First-principles data

When a (110) slab of RbK2Cl3 in I4/mmm (slab thickness = 12.7 Å) is calculated with GGA-PBEsol, the mean distance to the nearest neighbour is 3.126 Å, the distance between the film's outermost nuclei is 9.764 Å and the shortest distance between two atoms is 3.090 Å.

We ran LDA on Ag2KCsO2 in Immm and found that its computed band gap is 1.52 eV.

When the (11-20) surface of In5NAs4 in R3m (8.5 Å film) is calculated with GGA-PBE, the ionization potential is 5.02 eV.

We ran GGA-PBE on BaSrF4 in R-3m and found that its formation energy is -3.87 eV per atom.

When a two-dimensional crystal of PbSnO2 is calculated with MACE-MPA-0 (machine-learned potential), the formation energy is -1.34 eV per atom.

We ran r²SCAN on Ru-site Ag (AgRu) in Ru2LaP2 in I4/mmm (dopant: Ag, 25%) and found that its lattice constant a is 4.012 Å, its lattice constant c is 11.43 Å, its mean distance from the doped site to its 4 nearest neighbours is 2.468 Å and its change in volume per atom is 3.609 %.

When Zr2HfN3 in I4/mmm is calculated with GGA-PBEsol, the density of states within about 0.4 eV of the Fermi level is 0.317 states/eV per atom.

We ran r²SCAN on TiZrHfN3 in C2 and found that its density of states within about 0.4 eV of the Fermi level is 0.392 states/eV per atom.

We ran GGA-PBEsol on the (11-20) surface of Sn2CGe in R3m (7.8 Å film) and found that its surface energy is 0.64 J/m².

When a (100) slab of NiPdGe2 in Pmn21 (slab thickness = 3.5 Å) is calculated with GGA-PBEsol, the mean distance to the nearest neighbour is 2.439 Å, the distance between the film's outermost nuclei is 2.656 Å and the shortest distance between two atoms is 2.439 Å.

We ran r²SCAN on a (110) slab of CsCl-type rubidium bromide (slab thickness = 17.3 Å) and found that its surface energy is 0.19 J/m².

When L12 Ni3Pt is calculated with vdW-DF-cx, the density of states within about 0.4 eV of the Fermi level is 1.553 states/eV per atom, the spin polarisation near the Fermi level is -53.62 % and the largest spin moment on one atom is 0.686 μB.